crystal; space group; case; theory; remark; result
h-BN; P63/mmc; Si on B's site next to interstitial H, at the measured lattice, charge +1, spin 1/2, about Cs symmetry, nucleus: H with 1 N at 1.03 Å, part of the defect, 2.24 Å from the atom with the most spin; PBEsol on HSE06 geometries; this charge is never the stable one; "¹H Fermi contact coupling 26.6 MHz; ¹H dipolar hyperfine coupling T (A∥ = a_iso + 2T) 3.03 MHz; Voronoi atomic spin population ρ 0.021 electrons"
decomposition of surface-bound CC(O)CO to surface-bound CC(C)O and oxygen adatom on Ir(100); -; -; harmonic transition-state theory on r2SCAN+rVV10//rev-vdW-DF2; the same calculation in rev-vdW-DF2 missed its lab check on barriers; "log₁₀ of the forward rate constant k_f (s⁻¹) at 200 °C -0.6; log₁₀ of the forward rate constant k_f (s⁻¹) at 300 °C 1.6; log₁₀ of the forward rate constant k_f (s⁻¹) at 400 °C 3.1; log10 of the reverse rate constant in s⁻¹ at 300 °C, per site at unit coverages 4.8"
unmodified GaN (10-10) surface; -; ordered monolayer of the amine C18H39N (R-NH2 → RNH2*, R = octadecyl), areal density 2.43 nm⁻², 2-molecule supercell; rev-vdW-DF2; "not checked against measurements; protons moved, so the layer isn't quite the equation's product"; "monolayer formation energy per molecule from the uncoated substrate and the vapor (negative values favorable) -3.38 eV; SAM formation energy per area vs the unfunctionalized surface and gas-phase precursor (favorable when negative) -8.2 eV/nm²"
HfZrO4; Pc; F on O's site next to La on Hf's site, polar orthorhombic phase, Hf and Zr in alternate (001) planes, charge -1, spin 1/2, on the O site with 1 Hf and 2 Zr at a mean 2.11 Å, about C1 symmetry, nucleus: Zr with 7 O at 2.07 to 2.21 Å, 3.31 Å from the atom with the most spin; HSE; not checked against measurements; "e²qQ/h (⁹¹Zr) 12.2 MHz; EFG asymmetry parameter η 0.68"
non-crystalline In–Ga–Zn oxide with [In]:[Ga]:[Zn] = 3:1:2; -; "O atom (bonded to 1 In, 2 Ga and 1 Zn; 3.70 Å from the defect) at interstitial H (charge -1; as a hydroxyl; nearest metals Ga at 2.4 Å, Ga at 2.5 Å, In at 2.6 Å, In at 2.7 Å and Zn at 3.2 Å)"; HSE06 on r2SCAN geometries; "such values missed their lab check; a learned potential made the glass; it may ionize in a larger cell; metals trap two of the electrons, and in HSE06 such forms are almost never as stable as charge +1"; ¹⁷O quadrupole coupling constant (C_Q) -2.97 MHz
Re adatom on a free-standing 1H-NbS2 monolayer containing a single top-layer S vacancy; -; TS for passing through the sheet; rev-vdW-DF2; -; deformation energy, E_def, of the 2D sheet 3.52 eV
(10-14) facet of MgCl2; -; ligand transfer Cl* + Sn(acac)2 → acac* + SnCl(acac), which hands acac to a top Mg atom (originally bonded to 5 Cl), 1.56 nm² surface cell; ωB97M-V//r2SCAN+rVV10; not checked against measurements; "energy of the most stable bound state found, relative to the separated reactants -1.96 eV; ΔE from the most strongly bound state found to the isolated products 1.32 eV"
α-cristobalite SiO2(101) with 4.9 single silanols per nm²; -; "reaction O-AlEt2* + O3 → O-AlEt(OOOEt)* (oxidant's insertion; following O-H* + AlEt3 → O-AlEt2* + C2H6; the grafted Al is bonded to one O and one OH of the surface), 1.63 nm² cell"; r2SCAN+rVV10; -; "formed Al-O bond length in the final state (FS) 1.81 Å; formed C-O bond length in the final state (FS) 1.44 Å"
wurtzite AlN with Mg on 8.33% of the cation sites and Zr on 8.33% of the cation sites; -; (0001) film at +2% biaxial strain, one quasi-random Al40Mg4Zr4N48 cell, lowest unconstrained path found for polarization reversal in 48 formula units; GGA-PBEsol; not checked against measurements; activation barrier for ferroelectric switching 68.3 meV per formula unit
protonolysis reaction GeClI3(g) + HI(g) → GeI4(g) + HCl(g); -; -; transition-state theory with Eckart tunneling on r2SCAN-D4//ωB97X-D3(BJ); the same calculation in ωB97M-V missed its lab check on rates; "log10 k_HPL at 100 °C (k in cm³/molecule/s) -30.9; log10 k_HPL at 200 °C (k in cm³/molecule/s) -27.2; log10 k_HPL at 300 °C (k in cm³/molecule/s) -24.8; log10 k_HPL at 400 °C (k in cm³/molecule/s) -23.1"
perovskite BaZrO3 with 1 Al substituting for Zr and 1 H interstitial per 8 formula units; -; lowest-energy config. found, stress σ = 0, s.g. P1; GGA-PBEsol; not checked against measurements; "lowest Γ-point optical phonon frequency (41-atom cell, no LO-TO splitting) 30 cm⁻¹; highest Γ-point optical phonon frequency (41-atom cell, without LO-TO splitting) 2904 cm⁻¹"
reaction Zr(N(CH3)2)3(Cp)* → Zr(CH3NCH2)(N(CH3)2)2(Cp)* + H* on Al-terminated D023-ZrAl3(110); -; -; r2SCAN+rVV10//rev-vdW-DF2; the same calculation in rev-vdW-DF2 missed its lab check; "activation energy from the adsorbed reactant 0.76 eV; transition-state level on the energy profile, with the gas-phase reactant as zero -1.07 eV"